First-principles data

At the r2SCAN level, As<sub>11</sub>Co<sub>4</sub>Te in Cm, #8 shows a magnetic moment per atom of 0.1 Bohr magnetons per atom.

According to r2SCAN, intermetallic V<sub>6</sub>ZnIn(111) surface in P4/mmm, #123 has a surface energy γ of 2.2 J/m^2.

According to r2SCAN, intermetallic Y<sub>2</sub>CoNi in I4<sub>1</sub>md, #109 has a maximum local moment m<sub>max</sub> of 1.52 μ_B, a J<sub>s</sub> of 0.00 T, a magnitude of the spin polarization at the Fermi level of 0.00 % and an E(lowest non-FM order) − E(FM) of -19 meV per magnetic atom.

According to HSE06, N<sub>6</sub>O<sub>2</sub>W<sub>5</sub> in P6<sub>3</sub>mc, #186 has a heat of formation of -0.8 eV/atom.

According to r2SCAN, the titanium silicide Ti<sub>3</sub>Si in P4<sub>2</sub>/n, #86 has a bulk modulus K of 132 GPa.

Measurements on GaF3 (R-3c) find a formation enthalpy of -1163 kJ/mol (298 K). At the r2SCAN+rVV10 level, the gallium fluoride GaF<sub>3</sub> in P6<sub>3</sub>22, #182 shows a heat of formation of -2.9 eV/atom.

At the r2SCAN level, YNb3Fe8 in P3m1 shows a maximum local moment m<sub>max</sub> of 2.66 μ_B, a J<sub>s</sub> of 1.11 T and a magnitude of the spin polarization at the Fermi level of 29 %.

According to the RPA on the volume (on r2SCAN's orbitals), Al<sub>4</sub>GeO<sub>8</sub> in P2<sub>1</sub>/c, #14 has a V<sub>0</sub> (RPA) of 8.72 A^3/atom.